Simulation summary

a-SiO<sub>2</sub>-SrO-Sc<sub>2</sub>O<sub>3</sub> (35.6 mol% SrO and 11.1 mol% Sc<sub>2</sub>O<sub>3</sub>, balance SiO<sub>2</sub>); r²SCAN (remark: a learned potential made the glass); formation energy per atom -3.222 eV per atom
a-S<sub>42.1</sub>Ge<sub>33</sub>Sb<sub>13</sub>Se<sub>11.9</sub>; r2SCAN+D3 (remark: a learned potential made the glass); formation energy per atom -0.188 eV per atom
amorphous Si45Al32Y23 oxide; r²SCAN (remark: a learned potential made the glass); formation energy per atom -3.184 eV per atom
a-Si<sub>0.2</sub>Te<sub>0.8</sub>; r2SCAN+D3 (remark: a learned potential made the glass); formation energy per atom 0.050 eV per atom
amorphous Si55Al45 oxynitride with 10% N; r²SCAN (remark: a learned potential made the glass); formation energy per atom -2.759 eV per atom
amorphous Si49Al33Y18 oxynitride with 8% N; r²SCAN (remark: a learned potential made the glass); formation energy per atom -2.961 eV per atom
a-As<sub>37</sub>Te<sub>28.1</sub>Se<sub>22.9</sub>Ga<sub>12</sub>; r2SCAN+D3 (remark: a learned potential made the glass); formation energy per atom -0.086 eV per atom
amorphous Al70Si20Sc10 oxide; r²SCAN (remark: a learned potential made the glass); formation energy per atom -3.127 eV per atom